* Ba2CuZn2 [C2/m]: r2SCAN states at the Fermi level per eV per atom of its element (Ba 5d) 1.02, states at the Fermi level per eV per atom of its element (Cu 3d) 0.058, states at the Fermi level per eV per atom of its element (Zn 3d) 0.005
* HfInBa2O6 [Fm-3m]: r2SCAN states at the Fermi level per eV per atom of its element (Ba 5d) 0.034, states at the Fermi level per eV per atom of its element (In 5s) 0.001, states at the Fermi level per eV per atom of its element (In 5p) 0.016, states at the Fermi level per eV per atom of its element (Hf 5d) 0.017, states at the Fermi level per eV per atom of its element (O 2p) 0.88
* Al16Ni3La4 [P4/mmm]: r2SCAN states at the Fermi level per eV per atom of its element (La 5d) 0.39, states at the Fermi level per eV per atom of its element (La 4f) 0.082, states at the Fermi level per eV per atom of its element (Ni 3d) 0.27, states at the Fermi level per eV per atom of its element (Al 3p) 0.16
* Zn11MnZr [C2/m]: r2SCAN states at the Fermi level per eV per atom of its element (Zr 4d) 0.91, states at the Fermi level per eV per atom of its element (Mn 3d) 0.54, states at the Fermi level per eV per atom of its element (Zn 3d) 0.006
* Al9La3Ge2 [Immm]: r2SCAN states at the Fermi level per eV per atom of its element (La 5d) 0.50, states at the Fermi level per eV per atom of its element (La 4f) 0.14, states at the Fermi level per eV per atom of its element (Al 3p) 0.22, states at the Fermi level per eV per atom of its element (Ge 4s) 0.099, states at the Fermi level per eV per atom of its element (Ge 4p) 0.24
* SnPd15Fe4 [P4/mmm]: r2SCAN states at the Fermi level per eV per atom of its element (Fe 3d) 0.30, states at the Fermi level per eV per atom of its element (Pd 4d) 0.36, states at the Fermi level per eV per atom of its element (Sn 5s) 0.056, states at the Fermi level per eV per atom of its element (Sn 5p) 0.22
* Ta5Si [Cmmm]: r2SCAN states at the Fermi level per eV per atom of its element (Ta 5d) 0.55, states at the Fermi level per eV per atom of its element (Si 3p) 0.094
* SnGa2Ag [C2/c]: r2SCAN states at the Fermi level per eV per atom of its element (Ag 4d) 0.055, states at the Fermi level per eV per atom of its element (Ga 4s) 0.089, states at the Fermi level per eV per atom of its element (Ga 4p) 0.29, states at the Fermi level per eV per atom of its element (Sn 5s) 0.085, states at the Fermi level per eV per atom of its element (Sn 5p) 0.37
* RuCo4Hf5 [P4/mmm]: r2SCAN states at the Fermi level per eV per atom of its element (Hf 5d) 0.43, states at the Fermi level per eV per atom of its element (Co 3d) 0.15, states at the Fermi level per eV per atom of its element (Ru 4d) 0.18
* Sn7Pd4La3 [C2/m]: r2SCAN states at the Fermi level per eV per atom of its element (La 5d) 0.65, states at the Fermi level per eV per atom of its element (La 4f) 0.11, states at the Fermi level per eV per atom of its element (Pd 4d) 0.23, states at the Fermi level per eV per atom of its element (Sn 5s) 0.069, states at the Fermi level per eV per atom of its element (Sn 5p) 0.38
* Zn2Ga3 [P-3m1]: r2SCAN states at the Fermi level per eV per atom of its element (Zn 3d) 0.014, states at the Fermi level per eV per atom of its element (Ga 4s) 0.10, states at the Fermi level per eV per atom of its element (Ga 4p) 0.35
* ScHf2Zr [R3m]: r2SCAN states at the Fermi level per eV per atom of its element (Sc 3d) 1.12, states at the Fermi level per eV per atom of its element (Hf 5d) 1.08, states at the Fermi level per eV per atom of its element (Zr 4d) 0.96